Within PBE+D3(BJ), AuH₄In (Cmmm, No. 65) is found to have an atomic volume of 12 Å^3/atom.
Within PBE0@PBE, CaO₆Sn₂Sr (P4/mmm, No. 123) is found to have a calculated energy band gap of 4.0 eV.
K₃NaO₈Se₂ (P3̄m1, No. 164) (lattice parameters set to K₃NaS₂O₈ values) was studied in SevenNet-0+D3(BJ) (machine-learned potential), where its polycrystalline shear modulus in the Voigt-Reuss-Hill approximation equals 24.81 GPa, its aggregate Young's modulus Y (VRH) equals 64.37 GPa, its elastic tensor component C11 equals 86.13 GPa, its elastic tensor component C12 equals 36.77 GPa, its elastic tensor component C13 equals 27.23 GPa and its elastic tensor component C33 equals 124.3 GPa.
cubic perovskite BRh₃Y (+4.5% (110) biaxial strain, out-of-plane dimension fixed) was studied in SevenNet-l3i5 (machine-learned potential), where its E_strained − E_unstrained equals 66.00 meV/atom and its half-trace of the in-plane stress tensor (compression negative) equals 14.23 GPa.
Li₂O₇W₂ (P1̄, No. 2) was studied in DFT (PBEsol) (remark: doubtful), where its hole effective mass m_h* harmonically averaged over directions equals 5.059 m_0.
ordered Ge₀.₂₅Si₀.₇₅ (Pm, No. 6) (-3% biaxial strain parallel to (001)) was studied in GFN1-xTB (tight binding), where its E_strained − E_unstrained equals 23.29 meV/atom and its half-trace of the in-plane stress tensor (compression negative) equals -5.668 GPa.
AuIn (Cmmm, No. 65) (under 6 GPa pressure) was studied in DFT-LDA (remark: doubtful), where its average v_F equals 13.40 10⁵ m/s.
Within rev-vdW-DF2, Cu₃Ge₃O₈Zn₂ (P4mm, No. 99) is found to have a largest single-site spin moment (m_max) of 0.112 μ_B.
Within rVV10, CdSeSnTe (R3m, No. 160) (lattice parameters set to SnGeSeTe values) (remark: without LO-TO splitting) is found to have a highest phonon wavenumber at q = 0 (without LO–TO splitting) of 133 cm-1.
L12 Au₃Ni was studied in WC (remark: doubtful), where its electronic DOS in a window of about ±0.2 eV centered on the Fermi energy equals 0.635 states/eV per atom.
Within RPBE, BiSe₂Tl (R3̄m, No. 166) (remark: without LO-TO splitting) is found to have a highest phonon wavenumber at q = 0 (without LO–TO splitting) of 139 cm-1.
C₂SiTa (P6₃mc, No. 186) (lattice parameters set to TiSiC₂ values) was studied in LAK, where its electronic DOS in a window of about ±0.2 eV centered on the Fermi energy equals 0.274 states/eV per atom.